Computed values

Ge/Hg0.375Mg0.625S, (110) orientation, at the in-plane lattice constant of Ge
functional: HSE06 + SOC
remark: this method failed a lab check: barrier for electrons
ΔEc (Hg0.375Mg0.625S relative to Ge): -0.286 eV

YNiSb(100) (F-43m) deposited on ThOTe(001) (P4/nmm)
functional: r2SCAN+rVV10 with HSE06 band edges
ΔEv (YNiSb relative to ThOTe): 0.940 eV
ΔEc (YNiSb relative to ThOTe): 0.800 eV

Au(111) (Fm-3m) on top of XeIF7(112) (I4/m)
functional: r2SCAN+rVV10
minimum atom–atom distance between film and substrate: 2.57 Å
interface dipole Δ: -0.227 eV

LaAsTe(001) (Pnma) on top of Si(110) (Fd-3m), lattice match 2
functional: r2SCAN+rVV10
work of separation: 1.26 J/m²
minimum atom–atom distance between film and substrate: 2.56 Å
interface dipole Δ: -1.38 eV

I-42d CuGaS2(110) on F-43m CdS(110)
functional: r2SCAN+rVV10 with HSE06 band edges
ΔEv (CuGaS2 relative to CdS): 1.05 eV
ΔEc (CuGaS2 relative to CdS): 1.13 eV

SnS2 on phosphorene
functional: r2SCAN+rVV10 with HSE06 band edges
remark: unreliable, as it has next to no gap; this method failed a lab check: barrier for holes
ΔEv (phosphorene relative to SnS2): 1.84 eV

CuAu(101) in contact with MgGa2O4(001)
functional: r2SCAN+rVV10
remark: this method failed a lab check: a work of adhesion's change between two substrates
work of separation: 0.670 J/m²
Wad (capped at 2γ_metal): 0.665 J/m²
contact angle θ: 122 deg

Ag(110) (Fm-3m)/Bi12SiO20(110) (I23) interface
functional: r2SCAN+rVV10 with HSE06 band edges
remark: this method failed a lab check: a barrier's change between two metals on one substrate
electron barrier height: 0.717 eV
hole barrier height: 2.65 eV